DFT results

We ran r2SCAN+rVV10 on Si2H6 adsorbed on bare Si0.5Ge0.5(100), with buckled dimers (p(2×2)) (coverage 0.82 per nm², intact) (remark: one random arrangement of the alloy; at best metastable, as a reacted form is lower in r2SCAN+rVV10) and found that its shortest bond length between an H atom of the adsorbate and an Si atom of the surface is 1.79 Å, its largest change in Si-H bond length on adsorption is 0.074 Å and its largest Si-Si bond length change, adsorbed minus free molecule is 0.006 Å. When atomic H adsorbed on Si-terminated C54-TiSi2(111) precovered with 10.3 Cl per nm² (periodic surface cell of 1.36 square nanometres) is calculated with rev-vdW-DF2 (remark: the surface itself rearranges; the layer rearranges into a lower form than its reference; an adsorbed state may be short-lived; the layer has a lower arrangement that the search missed; may include a further rebuilding of the surface), the closest H(ads)–Si(surf) contact is 1.60 Å. When SiH₄ on clean Si(100)-p(2×2) with buckled dimers (undissociated, 0.85 molecules/nm²) is calculated with r2SCAN+rVV10 (remark: at best metastable, as a reacted form is lower in r2SCAN+rVV10), the shortest bond length between an H atom of the adsorbate and an Si atom of the surface is 1.81 Å and the largest change in Si-H bond length on adsorption is 0.082 Å. When atomic H on Si-precovered Rh(111) (9.9 Si/nm²) (periodic surface cell of 1.01 square nanometres) is calculated with rev-vdW-DF2, the closest H(ads)–Si(surf) contact is 1.50 Å. When atomic H adsorbed on Si-terminated ZrSi2(021) (axes c < a < b) is calculated with rev-vdW-DF2, the closest H(ads)–Si(surf) contact is 1.56 Å and the closest H(ads)–Zr(surf) contact is 2.31 Å.